Simulation summary

Q: What does LAK on r2SCAN geometries give for a Zn atom (bonded to 4 O at 1.93 to 2.00 Å) in Ga-Zn-O in the amorphous phase (Ga:Zn at. ratio 1:2) (defect-free, quenched sample 5) (remark: such values missed their lab check; a learned potential made the glass)?
A: The quadrupole coupling C_Q of ⁶⁷Zn is -11.1 MHz.

Task: estimate the LAK on r2SCAN geometries result for Mn-doped 3C-SiC (F-43m) with 3.12% of the C sites substituted (1.5×10²¹ cm⁻³) (periodic array of neutral dopants, at the undoped r2SCAN lattice, site symmetry m, no spin-orbit coupling) (remark: not checked against measurements; another form is close in energy, and other methods may prefer it; the valence band edge is ill-defined).
Answer: computed mean energy of the third-lowest minority-spin impurity band in the gap (above the valence band edge) 1.62 eV, computed bottom of the third-lowest minority-spin impurity band in the gap (above the valence band edge) 1.53 eV, computed top of the third-lowest minority-spin impurity band in the gap (above the valence band edge) 1.74 eV, filling of the third-lowest minority-spin impurity band in the gap 100 %, share on Mn of the third-lowest minority-spin impurity band in the gap 66 % and share on Mn's neighbors of the third-lowest minority-spin impurity band in the gap 9.0 %

Task: estimate the r2SCAN-D4/SMD//B3LYP-D4 result for the aqueous cleavage of the Ti-O bond of Ti(OH)F2-OTi(OH)3 (a cluster model of TiO2) by HCl (3 further explicit waters, etchant at 1 mol/L, its parts already together, a path on which the metal first binds the new group) (remark: this method missed its lab check; the vibrations don't confirm a saddle; includes the metal's uptake of water; the metal may hold too few waters; forms with a further bridge, which can be much lower, were left out).
Answer: Gibbs energy of the first transition state relative to the separated reactants (Ti-Cl forms, 25 °C) 8.9 kJ/mol

Q: What does r²SCAN give for diffusion of the pair of substitutional S and a vacancy on Ir sites along the Σ5 (310)[001] symmetric tilt grain boundary in CsCl-type IrAl (remark: not checked against measurements)?
A: The segregation energy from the same defect in bulk IrAl (negative if bound) is -1.39 eV.

Q: What does r2SCAN+rVV10//rev-vdW-DF2 give for the reaction Pt(CH3)3(Cp)* → Pt(CH3)3* + (Cp)* on Si-terminated PtSi(011) (axes b < a < c) precovered with 17.7 Pt per nm² (1.58 nm² cell) (remark: the same calculation in rev-vdW-DF2 missed its lab check on clean surfaces' barriers; the barrier may be far too high, as the path may not begin at the reactant's lowest pose; the surface itself rearranges)?
A: The energy of the transition state relative to the gas-phase reactant is -1.77 eV.

Task: estimate the r2SCAN on HSE06 geometries result for Nb on Hf's site next to Y on Hf's site in monoclinic HfO2 in P21/c (charge +1, spin 1/2, about C1 symmetry, nucleus: Nb with 7 O at 1.88 to 2.24 Å, part of the defect, 3.71 Å from the atom with the most spin) (remark: transition-metal guests' couplings missed their lab check; in a test radical the isotropic part was over 25% off the all-electron value).
Answer: isotropic ⁹³Nb hyperfine coupling a -2.07 MHz and axial ⁹³Nb hyperfine coupling b (A∥ = a + 2b) 0.27 MHz

Q: What does rev-vdW-DF2//r2SCAN+rVV10 give for the reaction H2O(g) + Cl* → OH* + HCl(g) (exchange with a surface group; the molecule's H atom bonds to the surface group's Cl atom, and the rest of the molecule stays on the surface) at a surface In atom on H/InN(0001), with the reaction site excluded from the H coverage (H on three top atoms in four, a neighbouring In bears H, 1.30 nm² cell) (remark: not checked against measurements)?
A: The adsorption energy before reaction (negative if bound) is -1.20 eV and the reaction energy (from the separated reactants to the separated products) is 0.67 eV.

Task: estimate the rev-vdW-DF2 result for an ordered monolayer of the carboxylic acid C12H24O2 (R-COOH → RCOO* + H*, R = undecyl, H* on a surface anion) on bare AlN(10-10) (2.59 molecules per nm², 2 per cell) (remark: this kind of calculation missed its lab check; such changes were mostly too negative).
Answer: change in work function on coating (the step in the vacuum level, with no band bending) -1.44 eV

Task: estimate the ωB97M-V//ωB97X-D3(BJ) result for the reactant complex of the gas-phase insertion MoHCp(CO)3 + SiF2 → Mo(SiHF2)Cp(CO)3 (singlet) (remark: not checked against measurements).
Answer: enthalpy at 298 K relative to the separated reactants -22.9 kJ/mol

Q: What does r2SCAN+rVV10 give for the etch step (*Si)2(*SiCl)SiCl + Cl(g) → Si-Cl-Si, with the radical bridging the two atoms whose bond has parted (Cl• breaking the Si-Si dimer bond; doped with As; As in place of a subsurface Si, two bonds from the site) on Si(100)-(2×1):Cl with one Cl per dimer atom (1.18 nm² cell) (remark: a state is metallic, and so sensitive to the k-mesh; its k-points omit Γ, so the gap may be too wide)?
A: The computed gap of the thin slab with its surface states (before the step) is 0.00 eV.

Q: What does B3LYP-D4/C-PCM give for the intermediate of the aqueous H₃PO₄ reaction breaking the Si-N linkage in the SiN_x cluster model Si(NH₂)₃-NH₂ (6 further explicit waters, etchant at 1 mol/L, associative path; at this point: adduct)?
A: The Si-N distance (bond to the leaving group) is 1.932 Å, the Si-O distance (new bond) is 1.676 Å and the angle between the new bond and the bond to the leaving group is 88 degrees.

Task: estimate the DFT-LDA result for polar orthorhombic (Pca21) Hf0.5Zr0.5O2 with Ba on 3.12% of the cation sites and compensating vacancies on 1.56% of the O sites ((001) film at 0% biaxial strain, one quasi-random Zr16Hf15BaO63 cell, lowest unconstrained path found for polarization reversal in 32 formula units) (remark: not checked against measurements; the path passes a structure below both polar states).
Answer: switching barrier 28.4 meV per formula unit

Q: What does ωB97M-V//r2SCAN+rVV10 give for the reaction Zr* + 4 F* + 4 HBr(g) → Zr vacancy + ZrBr4(g) + 4 HF(g) at a top Zr atom (originally bonded to 6 F) on β-ZrF4(-111) (1.80 nm² cell) (remark: r2SCAN+rVV10 missed its lab check on which materials etch)?
A: The overall reaction energy per atom removed is 3.59 eV.

Q: What does r2SCAN + harmonic transition-state theory give for an excess argon atom in a-Ti₃₅Si₂₂N₄₃ (mean over cells, no tunneling) (remark: not checked against measurements; a most stable site has a host atom moved to another place, and a lower one may have been missed; mostly host atoms move at a saddle, so the prefactor is poor; leaves out a cell with no converged saddle; for H in metallic glasses such barriers are mostly above the measured ones; a learned potential made the glass; may be off by several orders of magnitude)?
A: The log10 of the diffusivity in m²/s (25 °C) is -85.1, the log10 of the diffusivity in m²/s (100 °C) is -69.4 and the log10 of the diffusivity in m²/s (400 °C) is -41.8.

Q: What does rev-vdW-DF2//r2SCAN+rVV10 give for the removal of one surface atom as AlCl3(g) on initially bare a-Al₂O₃ with 7.2 HCl adsorbed per nm² (1.11 nm² cell) (remark: not checked against measurements; a rebuilt layer, which a real surface needn't reach; an upper bound; one patch of a glass that a learned potential made)?
A: The removal energy (at the easiest site found, with any ligands taken from the surface) is 4.11 eV.

Q: What does HSE give for a Li_Ga-N_O pair in beta-Ga₂O₃ in #12 (charge 0, spin 1/2, on the O site with 3 Ga at a mean 1.91 Å and the Ga site with 6 O at a mean 2.00 Å, about C1 symmetry, nucleus: N with 1 O at 1.36 Å and 2 Ga at 1.94 to 2.11 Å, part of the defect and with the most spin)?
A: The isotropic ¹⁴N hyperfine coupling a is 37.3 MHz, the axial ¹⁴N hyperfine coupling b (A∥ = a + 2b) is 38.0 MHz, the quadrupole coupling eQVzz/h of ¹⁴N is -5.19 MHz, the field-gradient asymmetry η is 0.86, the net spin on the atom (in its Voronoi cell) is 0.721 electrons and the net s spin on the atom (in its PAW sphere) is 0.022 electrons.

Task: estimate the HSE06 on r2SCAN+rVV10 geometries result for a bilayer of HfSSe (S-Hf-Se from the bottom) on HfSSe (Se-Hf-S from the bottom) in AcB CaB stacking (sites lettered from the bottom, anions in capitals) (remark: not checked against measurements).
Answer: mean electrostatic potential at the upper layer's atoms minus the lower's -2.2 mV

Task: estimate the r²SCAN result for an O atom (bonded to 1 In and 2 Zn; to 1 In and 3 Zn without the defect; 3.42 Å from the defect) at an O vacancy with one H 2.4 Å away (charge -1; as H on metal; the missing O was bonded to 2 In, 1 Ga and 1 Zn; the metals nearest to the vacant site are In at 1.7 Å, Ga at 1.9 Å, Zn at 2.3 Å, In at 2.6 Å and Zn at 3.4 Å) in amorphous In-Ga-Zn-O (In:Ga:Zn = 1:3:6) (remark: such values missed their lab check; a learned potential made the glass; it may ionize in a larger cell; metals trap two of the electrons, and in HSE06 such forms are almost never as stable as charge +1).
Answer: quadrupole coupling C_Q of ¹⁷O 4.73 MHz and field-gradient asymmetry η 0.54

Q: What does r2SCAN on r2SCAN+rVV10 geometries give for HfS2 (P-3m1) with N on 1.04% of the S sites (3.1×10²⁰ cm⁻³) (bulk layered crystal, periodic array of neutral dopants, at the undoped r2SCAN+rVV10 lattice, no spin-orbit coupling) (remark: not checked against measurements)?
A: The Fermi level below the valence band edge (undoped host with as many holes in jellium) is 0.061 eV.

Task: estimate the rev-vdW-DF2 result for H₂O adsorbed on the Si-terminated NiSi₂(111) surface precovered with 15.6 Si atoms/nm² (1.15 nm² cell).
Answer: O-H bond length within the adsorbate 0.98 Å

Task: estimate the optB86b-vdW result for monolayer ZrSSe on monolayer PtSe₂, Se-Zr-S from the bottom, in AbC BcA stacking (sites lettered from the bottom, anions in capitals, strained to a common lattice) (remark: not checked against measurements).
Answer: valence band maximum relative to the vacuum above -5.743 eV and conduction band minimum relative to the vacuum above -5.308 eV

Q: What does r²SCAN give for La on Hf's site in HfZrO4 in Pc (net spin 3 μB at charge +2 and 2 μB at charge +1) (remark: the same atoms are lower as another defect; the spin is unsure; one charge would lose its carrier to a band; the host also self-traps holes; such energies were too low in their lab check)?
A: The vertical photoionization energy (hole release from charge +2) is 0.55 eV.

Q: What does r²SCAN give for the (010) surface plane of zirconium oxide ZrO₂ in #14 (baddeleyite structure, axes a < b < c, β = 99°, 15.7 Å slab, relaxed in the 1×1 cell, cut between atomic planes 0.08 Å apart, with O outermost on both sides, for the O atom 0.01 Å below the outermost atom) (remark: may depend on the slab's thickness; the slab may have begun to change phase, so it may depend on the thickness)?
A: The outward displacement from the bulk site is 0.00 Å, the lateral displacement from the bulk site is 1.05 Å, the Bader charge is -1.24 e and the shortest O-Zr distance is 1.989 Å.

Task: estimate the r2SCAN-D4//ωB97X-D3(BJ) result for the vapor-phase protonolysis MeCpPtMe3 + PH₃ → Pt(CH₃)₃(PH₂) + MeCpH (MeCpH: 1-methylcyclopentadiene) (remark: the same calculation in ωB97M-V missed its lab check on transition metals' reaction enthalpies; a species has a lower, rearranged form).
Answer: reaction enthalpy at 298 K 107.9 kJ/mol

Q: What does ωB97M-V/C-PCM//B3LYP-D4 give for the aqueous cleavage of the Si-N bond of Si(NHSiH3)2(NH2)-NH2 (a cluster model of silicon nitride) by HF with H3PO4 (3 further explicit waters, etchant at 1 mol/L, its parts already together, associative path) (remark: this method missed its lab check; ωB97M-V's Si-N barriers are far below those from measured etch rates)?
A: The Gibbs energy barrier at 25 °C (largest rise from the reactants or any minimum reached first) is 33.0 kJ/mol and the log10 of the Eyring rate per bond in s⁻¹ (25 °C, 1 mol/L of preassociated etchant) is 7.0.

Q: What does r²SCAN give for a periodically ordered alloy containing 1 Al_In per 8 In lattice sites in indium phosphide InP in #216 (neutral In7AlP8 cell of symmetry F-43m, in tension along [111], other stresses relaxed)?
A: The shortest Al-P distance (among the unstrained crystal's neighbours, at the highest stress) is 2.41 Å, the longest Al-P distance (among the unstrained crystal's neighbours, at the highest stress) is 2.92 Å, the shortest In-P distance (among the unstrained crystal's neighbours, at the highest stress) is 2.56 Å and the longest In-P distance (among the unstrained crystal's neighbours, at the highest stress) is 2.97 Å.

Q: What does DD-PBE0 on r2SCAN geometries give for an Co atom inserted into amorphous SrTiO₃ (Fermi level at mid-gap) (remark: not checked against measurements; a learned potential made the glass)?
A: The most stable charge state is 2 e.

Task: estimate the DD-r2SCAN result for Si on Y's site in cubic Y2O3 in Ia-3 (on the Y site with 6 O neighbours at a mean 2.28 Å, net spin 1 μB at charge +2 and 0 μB at charge +1) (remark: such values missed their lab check).
Answer: relaxation energy (charge +2, from the geometry of charge +1) 1.31 eV, Huang Rhys factor (charge +2, from the geometry of charge +1) 35, effective phonon energy (charge +2, along the +2/+1 configuration coordinate) 33 meV, relaxation energy (charge +1, from the geometry of charge +2) 1.40 eV, Huang Rhys factor (charge +1, from the geometry of charge +2) 35 and effective phonon energy (charge +1, along the +2/+1 configuration coordinate) 35 meV

Q: What does r2SCAN+rVV10 give for the reaction Ba(CH3)* + F* + CH4(g) → Ba(CH3)2* + HF(g) at a top Ba atom (originally bonded to 7 F) on BaF₂ (111) surface (1.48 nm² cell) (remark: not checked against measurements)?
A: The reaction energy of the ligand's uptake is 3.19 eV.

Q: What does r2SCAN+rVV10 give for Ba₄Zr₃O₁₀ in the Ruddlesden-Popper structure ((001) film at +2% biaxial strain, space group Cmce) (remark: not checked against measurements)?
A: The share of O in the valence band edge is 0.99, the share of Zr in the conduction band edge is 0.89 and the share of Ba in the conduction band edge is 0.07.

Q: What does DD-r2SCAN give for a B_Si-F_O pair in zircon-type HfSiO₄ (in its lowest form at each charge) (remark: not checked against measurements)?
A: The lowest principal value of the elastic dipole (positive if it expands the crystal) (charge 0) is -11.6 eV, the middle principal value of the elastic dipole (positive if it expands the crystal) (charge 0) is -8.5 eV and the highest principal value of the elastic dipole (positive if it expands the crystal) (charge 0) is 0.4 eV.

Q: What does PBEsol on r2SCAN geometries give for vacancy-mediated migration of iridium in titanium silicide TiSi₂ in #63 (on Si's site, paired with a vacancy of Si, axes a < c < b) (remark: not checked against measurements)?
A: The solute-vacancy binding energy (positive if they attract) is -0.13 eV.